{"formula": "La2Co2Ge2N(010) slab", "sg": "C2/m", "case": "3.9 Å thick layer", "xc": "vdW-DF3-opt2", "average DOS within approximately ±0.2 eV of the Fermi level [states/eV per atom]": 0.775}
{"formula": "Bi2AsS", "sg": "R-3m", "case": "(11-20) surface, 8.0 Å film", "xc": "TM", "average DOS within approximately ±0.2 eV of the Fermi level [states/eV per atom]": 0.390}
{"formula": "Ru2PtCuAl2", "sg": "P4/mmm", "xc": "vdW-DF-cx", "average DOS within approximately ±0.2 eV of the Fermi level [states/eV per atom]": 0.930}
{"formula": "YIrBi", "sg": "P-62m", "case": "(10-10) surface, 6.6 Å film", "xc": "vdW-DF-cx", "average DOS within approximately ±0.2 eV of the Fermi level [states/eV per atom]": 0.697}
{"formula": "Zr5Al3(101) slab", "sg": "I4/mcm", "case": "4.8 Å thick layer", "xc": "DFT-r2SCAN", "average DOS within approximately ±0.2 eV of the Fermi level [states/eV per atom]": 1.019}
{"formula": "Ca2AlSi(010) slab", "sg": "Amm2", "case": "19.9 Å thick layer", "xc": "SG4", "average DOS within approximately ±0.2 eV of the Fermi level [states/eV per atom]": 0.454}
{"formula": "NbRh", "sg": "P21/m", "xc": "DFT-PBEsol", "average DOS within approximately ±0.2 eV of the Fermi level [states/eV per atom]": 0.806, "mean magnitude of the group velocity on the Fermi surface [10⁵ m/s]": 4.339}
{"formula": "Y4PdCu2Zn", "case": "(11-20)-oriented film, thickness ≈ 7 Å, indexed as {110} in the underlying cubic cell, Li substituted for the outermost Cu", "xc": "DFT-PBEsol", "remark": "doubtful", "average DOS within approximately ±0.2 eV of the Fermi level [states/eV per atom]": 0.947}
{"formula": "CoNi2Zn", "sg": "P4/mmm", "xc": "DFT-r2SCAN", "average DOS within approximately ±0.2 eV of the Fermi level [states/eV per atom]": 0.658, "mean magnitude of the group velocity on the Fermi surface [10⁵ m/s]": 3.742, "spin polarisation near the Fermi level [%]": -56.90, "largest atomic spin magnetic moment [μB]": 2.020}
{"formula": "Ta5W2", "sg": "R-3m", "xc": "DFT-r2SCAN", "average DOS within approximately ±0.2 eV of the Fermi level [states/eV per atom]": 0.912}
{"formula": "V3B3C(001) slab", "sg": "Cmcm", "case": "7.4 Å thick layer", "xc": "DFT-PBEsol", "average DOS within approximately ±0.2 eV of the Fermi level [states/eV per atom]": 0.556}
{"formula": "Mg6PtGa2(10-10) slab", "sg": "P-62m", "case": "13.4 Å thick layer", "xc": "DFT-HSE06", "remark": "doubtful", "average DOS within approximately ±0.2 eV of the Fermi level [states/eV per atom]": 0.290}
{"formula": "Ti6CuTe2(10-10) slab", "sg": "P-62m", "case": "18.3 Å thick layer", "xc": "HISS", "average DOS within approximately ±0.2 eV of the Fermi level [states/eV per atom]": 0.447}
{"formula": "Pd5Zn6(110) slab", "sg": "C2/m", "case": "10.5 Å thick layer", "xc": "DFT-HSE06", "average DOS within approximately ±0.2 eV of the Fermi level [states/eV per atom]": 0.261}
{"formula": "Y8Zn2In(010) slab", "sg": "C2/m", "case": "7.7 Å thick layer", "xc": "DFT (LDA)", "average DOS within approximately ±0.2 eV of the Fermi level [states/eV per atom]": 1.347}
{"formula": "Ca4ZnAl", "sg": "P4/mmm", "case": "(110) surface, 10.4 Å film", "xc": "WC", "remark": "doubtful", "average DOS within approximately ±0.2 eV of the Fermi level [states/eV per atom]": 0.849}
{"formula": "Ni3In4(110) slab", "sg": "C2/m", "case": "11.6 Å thick layer", "xc": "HISS", "average DOS within approximately ±0.2 eV of the Fermi level [states/eV per atom]": 0.370}
{"formula": "Ca3Al2Si2(010) slab", "sg": "Immm", "case": "4.5 Å thick layer", "xc": "DFT-r2SCAN", "average DOS within approximately ±0.2 eV of the Fermi level [states/eV per atom]": 0.823}
{"formula": "WCo2Al", "sg": "P4/mmm", "case": "(110) surface, 3.8 Å film", "xc": "DFT-PBEsol", "average DOS within approximately ±0.2 eV of the Fermi level [states/eV per atom]": 0.978}
{"formula": "Pt4Ni5", "case": "(100)-oriented film, around 8 Å thick, {110} surface in the parent cubic setting", "xc": "HSEsol", "remark": "doubtful: the cells may be in different spin or electronic states, so their differences needn't come from the stated change", "average DOS within approximately ±0.2 eV of the Fermi level [states/eV per atom]": 0.258, "spin polarisation near the Fermi level [%]": -18.98, "largest atomic spin magnetic moment [μB]": 1.278}
{"formula": "NiTi martensite(001) slab", "case": "9.3 Å thick layer", "xc": "DFT-r2SCAN", "average DOS within approximately ±0.2 eV of the Fermi level [states/eV per atom]": 0.573}
{"formula": "Pt2NiAgAl6(11-20) slab", "sg": "P3m1", "case": "6.3 Å thick layer", "xc": "DFT-PBEsol", "average DOS within approximately ±0.2 eV of the Fermi level [states/eV per atom]": 0.402}
{"formula": "TiW3(0001) slab", "sg": "R-3m", "case": "3.7 Å thick layer", "xc": "WC", "remark": "doubtful", "average DOS within approximately ±0.2 eV of the Fermi level [states/eV per atom]": 0.922}
{"formula": "FeCo3", "sg": "R-3m", "case": "(11-20) surface, 6.2 Å film", "xc": "DFT-r2SCAN", "average DOS within approximately ±0.2 eV of the Fermi level [states/eV per atom]": 0.723, "spin polarisation near the Fermi level [%]": -64.92, "largest atomic spin magnetic moment [μB]": 3.249}